DFT results

gaseous MgCl(NH2)⁻, doublet, anion of: amidochloromagnesium
functional: ωB97X-D3(BJ)
internuclear separation R(Mg–Cl): 2.320 Å
internuclear separation R(Mg–N): 1.947 Å
angle subtended at Mg by Cl and N: 118 deg

gaseous MgClI⁺, doublet, cation of: chloroiodomagnesium
functional: ωB97X-D3(BJ)
internuclear separation R(Mg–Cl): 2.121 Å
internuclear separation R(Mg–I): 2.729 Å
angle subtended at Mg by Cl and I: 179 deg